Calculated properties

Formula; Space group; Case; Functional; Remark; Result
monoclinic ZrO2; P21/c, #14; chlorine atom occupying an oxygen lattice site, charge -1, on the O site with 3 Zr at 2.05 to 2.16 Å, atom: Cl with 4 Zr at 2.44 to 3.18 Å and 9 O at 2.64 to 3.10 Å, part of the defect; PBEsol ΔSCF on r2SCAN geometries; "such values missed their lab check, which had only other elements; less sure, as charge may have moved towards the hole"; Cl 2p core-level binding energy shift relative to substitutional Cl on the O site in charge state +1 -0.47 eV
2H-WS2; P63/mmc, #194; sulfur vacancy adjacent to a chlorine atom occupying a sulfur lattice site, 2H polytype, at the measured lattice, charge +1, atom: Cl with 3 W at 2.43 Å, part of the defect; PBEsol ΔSCF on r2SCAN geometries; such values missed their lab check, which had only other elements; Cl 2p core-level binding energy shift relative to substitutional Cl on the S site in charge state +1 0.02 eV
4H-SiC; P63mc; Cl on C's site next to interstitial O, 4H polytype, charge +1, on the C site with 4 Si at 1.89 Å, atom: Cl with 2 Si at 2.04 to 2.10 Å and 1 O at 2.23 Å, part of the defect; HSE06 ΔSCF on r2SCAN geometries; such values missed their lab check, which had only other elements; Cl 2p core-level binding energy shift relative to substitutional Cl on the C site in charge state +3 -2.59 eV
α-Al2O3; R-3c, #167; chlorine atom occupying an oxygen lattice site adjacent to a chlorine atom occupying an oxygen lattice site, charge 0, atom: Cl with 3 Al at 2.12 to 2.30 Å, 1 Cl at 2.66 Å and 4 O at 2.67 to 2.72 Å, part of the defect; PBEsol ΔSCF on r2SCAN geometries; such values missed their lab check, which had only other elements; Cl 2p core-level binding energy shift relative to substitutional Cl on the O site in charge state +1 -1.08 eV
diamond cubic Si; -; chlorine interstitial defect adjacent to a substitutional bismuth dopant, charge 0, atom: Cl with 1 Si at 2.09 Å and 1 Bi at 2.71 Å, part of the defect; r2SCAN ΔSCF; "such values missed their lab check, which had only other elements; one k-point can split like atoms by about 0.3 eV"; "Cl 2p core-level binding energy shift relative to interstitial Cl in charge state +1 -1.48 eV; initial-state component of the Cl 2p XPS chemical shift, referenced to the chlorine interstitial in the +1 charge state -1.50 eV; final-state screening term in ΔE_B(Cl 2p) relative to Cl_i(q = +1) 0.02 eV"